Calculated properties

## WSe₂, isolated sheet
PBE0@PBE results
ionization energy: 5.67 eV